Simulation summary

cerium rhodium carbide (CeRhC₂) in P4₃
functional: r2SCAN
ρ × λ (worst axis): 265 ×10⁻¹⁶ Ω m²
current spin polarization: 49 %

Li4SrN2 in I41/amd
functional: r2SCAN
compression modulus: 57 GPa

sodium magnesium arsenide (NaMg₄As₃) in R3̄m
functional: r2SCAN
V/N: 23.1 A^3/atom

AgSeO3 in C2/m
functional: r2SCAN+rVV10
V/N: 15.5 A^3/atom

rubidium lithium uranium chloride (RbLiUCl₆) in P3̄1c
functional: r2SCAN+U
total magnetic moment per atom: 0.22 μ_B/atom

Ni₅(TeO₃)₄Cl₂ in C2/c
functional: r2SCAN+U+rVV10
hole density-of-states effective mass: 9.0 m0
VB effective density of states at 300 K: 6.7e+20 per cm³
splitting between the top valence band and the next same-spin band: 0.00 eV

titanium tin oxide (TiSn₉O₂₀) in C2/m
functional: HSE06
calculated band gap Eg: 3.27 eV

Ag-In-Sn compound Ag₃InSn₂ in Cmcm
functional: r2SCAN
average Bader charge of Ag: -0.29 e
average Bader charge of In: 0.38 e
average Bader charge of Sn: 0.25 e

indium niobium oxide (InNbO₃) in R3̄
functional: r2SCAN
me* in the ab plane: 1.6 m0
electron effective mass along the c axis: 1.4 m0

lanthanum manganese gallium oxide (La₂MnGaO₆) in P2₁/c
functional: r2SCAN+U
elastic shear modulus: 79.6 GPa
elastic modulus: 205 GPa
Poisson ratio: 0.29
mass density: 6.85 g/cc
bulk modulus: 160 GPa
universal elastic anisotropy index: 0.16

LaMoO4Cl in C2/m
functional: r2SCAN shifted to the HSE06 gap
direct optical absorption onset E_onset at 1 μm⁻¹: 4.71 eV
calculated absorption onset energy minus bandgap: 0.57 eV
direct optical absorption onset E_onset at 10 μm⁻¹: 5.19 eV
α_direct at λ = 589 nm: 0.00 per μm
ideal solar cell efficiency for a 0.5 μm thick absorber with direct absorption only: 0.0 %

Ca-Rh-Al compound CaRhAl₄ in Pmma
functional: r2SCAN
E_f: -0.64 eV per atom